Computed values

Compound & Symmetry & System & Method & Surface energy [J/m2] \\
\hline
LaMg3Zn2 & C2/m & (80-1) surface, ending in LaMgZn over Mg4Zn2 & r²SCAN & 0.99 \\